When NaLiMn(CO3)(PO4) (P2_1, #4) is calculated with r2SCAN+U, the mean atoms-in-molecules (AIM) charge on Na is 0.90 e, the mean atoms-in-molecules (AIM) charge on Li is 0.92 e, the mean atoms-in-molecules (AIM) charge on Mn is 1.89 e, the mean atoms-in-molecules (AIM) charge on C is 2.39 e, the mean atoms-in-molecules (AIM) charge on P is 3.88 e and the mean atoms-in-molecules (AIM) charge on O is -1.43 e. When Ag3Zr3S8 (R-3m, #166) is calculated with r2SCAN, the mean atoms-in-molecules (AIM) charge on Ag is 0.54 e, the mean atoms-in-molecules (AIM) charge on Zr is 2.20 e and the mean atoms-in-molecules (AIM) charge on S is -1.03 e.